Calculated properties

gaseous Ru(OMe)⁺, quintet, cation of: methoxoruthenium | ωB97X-D3(BJ) | Hirshfeld charge on the Ru atom 0.95 e | Hirshfeld charge on the methoxo ligand 0.05 e | Hirshfeld spin population on the Ru atom 3.37 | Hirshfeld spin population on the methoxo ligand 0.63
an isolated pair of neutral Al and Ge atoms, lowest electronic state found | scalar-relativistic r2SCAN | energy of the next electron configuration found above the lowest (0.2 Å apart) 0.65 eV | energy of the next electron configuration found above the lowest (0.35 Å apart) 0.92 eV | energy of the next electron configuration found above the lowest (0.9 Å apart) 0.87 eV | energy of the next electron configuration found above the lowest (1 Å apart) 0.53 eV | energy of the next electron configuration found above the lowest (1.1 Å apart) 0.23 eV | energy of the next electron configuration found above the lowest (1.2 Å apart) 0.09 eV
c-Si, complex of Ge at a substitutional site and N at an interstitial site, charge +1, atom: Si with 1 N at 1.78 Å, 2 Si at 2.33 Å and 1 Ge at 2.53 Å, 1.8 Å from the defect | HSE06 ΔSCF on r2SCAN geometries (remark: such values missed their lab check; one k-point can split like atoms by about 0.3 eV; the frozen core may make Si's shifts 10 to 20% too large) | core-level Si 2p binding-energy shift (relative to the perfect crystal) 1.19 eV
gaseous HtBu-amd, name: N,N'-di-tert-butylacetamidine | binary-encounter-Bethe (BEB) theory on Hartree-Fock orbitals with an ωB97M-V threshold (remark: not checked against measurements) | electron-impact ionization rate coefficient (Maxwellian electrons, kT = 2 eV) 7e-16 m³/s | electron-impact ionization rate coefficient (Maxwellian electrons, kT = 3 eV) 5.2e-15 m³/s | electron-impact ionization rate coefficient (Maxwellian electrons, kT = 5 eV) 3.5e-14 m³/s | electron-impact ionization rate coefficient (Maxwellian electrons, kT = 10 eV) 1.9e-13 m³/s
clean monoclinic HfO2(-111), ordered monolayer of the thiol C7H8S (R-SH → RS* + H*, R = benzyl, H* on a surface anion), 2.29 molecules/nm², 1 per cell | rev-vdW-DF2 | mean number of bonds to the surface 2 per molecule | mean bond length from the molecule's S to the surface's Hf 2.73 Å
amorphous indium-gallium oxide (2:1 In:Ga), Ga atom (with a share of the trapped electrons; neighbours O at 1.86, 1.89 and 1.90 Å; nearest metal In at 2.64 Å; 2.92 Å from the defect) at an O vacancy holding one H (charge -1; as H on metal; the missing O was bonded to 2 In and 1 Ga; nearest metals In at 1.8 Å, In at 2.2 Å, Ga at 2.9 Å, Ga at 3.2 Å and Ga at 3.2 Å) | HSE06 on r2SCAN geometries (remark: such values missed their lab check; a learned potential made the glass; it may ionize in a larger cell; metals trap two of the electrons, and in HSE06 such forms are almost never as stable as charge +1) | quadrupole coupling C_Q of ⁷¹Ga -9.3 MHz | field-gradient asymmetry η 0.51
a-SiO2 slab with 4.1 surface OH per nm², (cyclopentadienyl)tris(dimethylamido)hafnium adsorbed on a full inhibitor layer of (dimethylamino)trimethylsilane (bound by SiMe3(NMe2) + H* → SiC3H9* + C2H7N; 2.8 per nm²), less one molecule per cell,, A = 1.45 nm² per cell | rev-vdW-DF2//r2SCAN+rVV10 (remark: not checked against measurements; one patch of a glass that a learned potential made; the slab has a lower form) | molecular adsorption energy (negative if bound) -0.70 eV
a-Si3N4 with an areal density of 4.3 per nm² for NH2 and 4.3 per nm² for NH, reaction [C6H4N3]* + HfCl4 → Cl* + [C6H4N3]HfCl3 at a full inhibitor layer of benzotriazole (bound by benzotriazole + NH2* → C6H4N3* + NH3; 3.4 per nm²), lateral cell area 1.16 nm², under 10 Pa of gas | transition-state theory on optB88-vdW//r2SCAN+rVV10 (remark: not checked against measurements; its edge-sharing tetrahedra may be unusually reactive; one patch of a glass that a learned potential made; the slab has a lower form; with estimated vibrations) | Arrhenius activation energy of the reaction from the adsorbed state (250 °C) 1.82 eV | log10 of the rate constant of the reaction from the adsorbed state in s⁻¹ (250 °C) -6.8 | log10 of the reverse rate constant in s⁻¹ (250 °C) -1.3 | log10 of the reaction probability per collision (250 °C) -17.1
α-GeTe (space group R3m), Pt-on-Ge substitution | HSE06 (remark: this charge state isn't settled) | distance from the Pt atom to its nearest neighbour, Te (charge 0) 2.68 Å | displacement of the Pt atom from the lattice site (charge 0) 0.20 Å | distance from the Pt atom to its nearest neighbour, Te (charge -2) 2.63 Å | displacement of the Pt atom from the lattice site (charge -2) 1.97 Å
H2S adsorbed on Si0.5Ge0.5(100)-(2×1), with one Cl on each dimer atom, coverage 0.82 per nm², intact | rev-vdW-DF2//r2SCAN+rVV10 (remark: not checked against measurements; one random arrangement of the alloy) | adsorption energy (negative if bound) -0.15 eV
Sn occupying an Al site at the coincidence-site-lattice Σ5 (310)[001] symmetric tilt boundary in θ-CuAl2, solute on the Al site 2.2 Å away from the interface plane, boundary area of 0.91 nm² per solute atom | r²SCAN (remark: not checked against measurements) | segregation energy from a substitutional site in bulk CuAl2 (negative if bound) -0.02 eV
O-site F dopant in amorphous InGaZnO (In/Ga/Zn = 3/1/1), at an O site with original In–O bond lengths of 2.12, 2.24, 2.34 and 2.37 Å | HSE06 (remark: a learned potential made the glass; not checked against measurements; one site in one model; a lower form of another sort isn't counted) | reaction energy of filling the O vacancy (negative if favourable) (from ½F2, charge 0 when empty and +1 when filled, Fermi level at the conduction band minimum) -4.56 eV | reaction energy of filling the O vacancy (negative if favourable) (from ½F2, charge +2 when empty and +1 when filled, Fermi level at the conduction band minimum) -3.56 eV
amorphous In-Zn oxide (In:Zn = 1:1), In atom (neighbours O at 2.15, 2.19, 2.21, 2.22, 2.36 and 2.40 Å; nearest metal In at 3.22 Å; 3.24 Å from the defect) at interstitial H (charge 0; as H on metal; nearest metals Zn at 1.7 Å, Zn at 1.9 Å, Zn at 2.5 Å, Zn at 3.1 Å and Zn at 3.1 Å) | HSE06 on r2SCAN geometries (remark: a learned potential made the glass; the structure isn't a minimum in HSE06; this form is never the stable one in HSE06) | net s spin on the atom (in its PAW sphere) -0.001 electrons | net p spin on the atom (in its PAW sphere) -0.001 electrons | net d spin on the atom (in its PAW sphere) 0.000 electrons
adsorbate-free Cu(111), N atom (in C6H15InN; bonded to 3 C, and to Cu of the surface) of reacted (3-dimethylaminopropyl)dimethylindium (split into C6H15InN (on Cu) and CH3 (on Cu)), adsorbed at a surface density of 1.14 × 10¹⁴ per cm² | PBEsol ΔSCF on r2SCAN+rVV10 geometries (remark: its lab check passed, but had no case like this; other products may be lower) | core-level N 1s binding energy (from the Fermi level, calibrated to one measured line) 399.91 eV
monoclinic (P21/c) HfO2 with B on 12.5% of the cation sites and compensating vacancies on 3.12% of the O sites, stress-free, one quasi-random Hf28B4O62 cell | r2SCAN+rVV10 | mean Bader charge of B 2.43 e | mean Bader charge of Hf 2.72 e | mean Bader charge of O -1.38 e
Al-doped tetragonal HfO2 (P42/nmc, 6.25% cation substitution, 1.56% of O sites vacant for charge compensation) with dopants sequentially filling adjacent cation planes perpendicular to the b axis of the polar phase, Hf30Al2O63 supercell, zero stress | HSE06 (remark: not checked against measurements; the tetragonal cell is distorted, and is tetragonal only on average) | calculated band gap (counting any defect levels) 6.08 eV
SiC (space group P63mc), Ga substituting for Si at the C-core basal-plane 30° Shockley partial, 4H polytype, Burgers vector 1/3⟨1-100⟩, line along ⟨11-20⟩, glide plane (0001), core structure: glide set, with its core atoms paired along the line, one defect per 12.3 Å of line | HSE06 on r2SCAN geometries (remark: not checked against measurements) | most stable charge state (at the core, Fermi level at mid-gap) -1 e | most stable charge state (in the bulk, Fermi level at mid-gap) -1 e | transition level above the bulk valence band (0/-1, at the core) 0.87 eV | transition level above the bulk valence band (0/-1, in the bulk) 0.17 eV
ZnInGaO4 (space group R3m), As on In's site, ordered model, charge +2, no free-carrier scattering, 1e20 defects/cm³ | HSE06 (partly with r2SCAN force constants) + T-matrix and Boltzmann transport (remark: the same calculation in r2SCAN missed its lab check on dopants that give free carriers; the defect's scattering is probably a little low; the real, disordered material conducts heat much less well) | lattice thermal conductivity at 300 K (perpendicular to c) 23.9 W/(m K) | lattice thermal conductivity at 300 K (along c) 17.5 W/(m K)
wurtzite GaN (space group P63mc), B on Ga's site next to interstitial N, charge 0, spin 1/2, about Cs symmetry, nucleus: Ga with 4 N at 1.91 to 1.95 Å, 3.64 Å from the atom with the most spin, mean of 2 alike | HSE06 | quadrupole coupling eQVzz/h of ⁶⁹Ga -10.6 MHz | field-gradient asymmetry η 0.63 | net spin on the atom (in its Voronoi cell) 0.001 electrons | net s spin on the atom (in its PAW sphere) 0.001 electrons | net p spin on the atom (in its PAW sphere) 0.001 electrons
polar o-HfO2 (Pca21) with 12.5% Y on the cation sublattice in adjacent-site clusters and 3.12% compensating vacancies on the O sublattice, zero external stress, Hf28Y4O62 periodic cell, one domain, index 1 for the long axis and 3 for the polar axis, pointing along P relative to fluorite | PBEsol (remark: not checked against measurements; functionals disagree widely) | piezoelectric constant d33 1.8 pm/V | piezoelectric constant d33,f of a clamped film (along c) 1.07 pm/V
ring-C5 adsorbed on Ir(111), ring-C5: a ring of bare carbon atoms | rev-vdW-DF2 (remark: this method missed its lab check) | formation energy (against CH4(g) and H2(g)) 10.21 eV
gas-phase ion-pair formation e⁻ + SiMe3 → SiMe2⁺ + CH3⁻ + e⁻ | ωB97M-V//ωB97X-D3(BJ) (remark: not checked against measurements) | thermochemical threshold energy at 0 K 10.27 eV
C on O's site in a stack of monoclinic ZrO2(010) between TiN(001) electrodes, 3.1 Å from the electrode's outer plane at interface 1, in the monoclinic ZrO2, at a site bonded to 1 Ti + 2 Zr, 9.2×10¹³ per cm² | PBEsol (remark: one site in one model; the defect moves or rebonds away from this site; includes a wider rearrangement of the stack; another form of the defect shifts it differently; the oxide holds a little charge at the Fermi level; only its sign was checked against measurements) | shift of the electron barrier (positive if the effective work function rises) 0.32 eV
amorphous In-Ga-Zn oxide (In:Ga:Zn = 1:3:6), O atom (neighbours Ga at 1.82 Å (which has 3 O), Zn at 1.89 Å (4 O), Zn at 1.91 Å (4 O); 2.72 Å from the defect) at an O vacancy (charge +1; the missing O was bonded to 1 Ga and 3 Zn; nearest metals Ga at 1.8 Å, Zn at 1.9 Å, Zn at 2.3 Å, Zn at 2.7 Å and Zn at 3.0 Å) | r²SCAN (remark: not checked against measurements; a learned potential made the glass; this form is never the stable one in HSE06) | isotropic ¹⁷O hyperfine coupling -44.3 MHz | principal ¹⁷O hyperfine value (smallest in size) -31.1 MHz | principal ¹⁷O hyperfine value (middle in size) -31.2 MHz | principal ¹⁷O hyperfine value (largest in size) -70.5 MHz